We ran DFT-r2SCAN on the point defect V_Si^{×} in AlFe2Si (P4/mmm) (Si-rich growth conditions) and found that its unrelaxed formation energy is 2.37 eV.
We ran DFT-r2SCAN on a neutral Al vacancy in chalcopyrite AgAlS2 (I-42d) (Al-rich) and found that its unrelaxed formation energy is 6.70 eV.
When a neutral Y vacancy in RbYGeSe3 (P21/m) (Y-rich) is calculated with r²SCAN+rVV10, the unrelaxed formation energy is 8.94 eV.
When the point defect V_Pt^{×} in L12 Pt3Co (Pt-rich growth conditions) is calculated with DFT-r2SCAN, the unrelaxed formation energy is 1.84 eV.
We ran DFT-r2SCAN on the point defect v_Nb^{×} in VNb4S8 (P63/mmc) (2b site (0, 0, 0.25), under Nb-rich conditions) and found that its unrelaxed formation energy is 6.11 eV.